* diamond-cubic Ge (Fd-3m, cubic), Ge vacancy, at the measured lattice, charge -3, spin 1/2, about C1 symmetry, nucleus: Ge with 4 Ge at 2.46 to 2.51 Å, 5.68 Å from the atom with the most spin: hybrid DFT (HSE06) (remark: probably depends on the cell's size; sensitive to the k-mesh; the isotropic part lacks core polarization) isotropic component of the germanium-73 hyperfine tensor -5.62 MHz, anisotropic ⁷³Ge hyperfine coupling constant b (A∥ = a + 2b) -1.12 MHz
* rutile GeO₂, H–vacancy defect pair (Hᵢ–Va_Ge), charge -2, spin 1/2, about Cs symmetry, nucleus: Ge with 6 O at 1.86 to 1.92 Å, 1.92 Å from the atom with the most spin: DD-PBE0 on HSE06 geometries (remark: the isotropic part lacks core polarization) isotropic component of the germanium-73 hyperfine tensor 10.4 MHz, anisotropic ⁷³Ge hyperfine coupling constant b (A∥ = a + 2b) 0.27 MHz
* zinc-blende SiGe (F-43m, cubic), vacancy–B defect pair (Va_Si–B_Ge), an ordered alloy, charge 0, spin 1/2, about Cs symmetry, nucleus: Ge with 4 Si at 2.40 to 2.41 Å, 3.95 Å from the atom with the most spin, mean of 2 alike: PBEsol on HSE06 geometries (remark: the isotropic part lacks core polarization) isotropic component of the germanium-73 hyperfine tensor -9.41 MHz, anisotropic ⁷³Ge hyperfine coupling constant b (A∥ = a + 2b) -1.72 MHz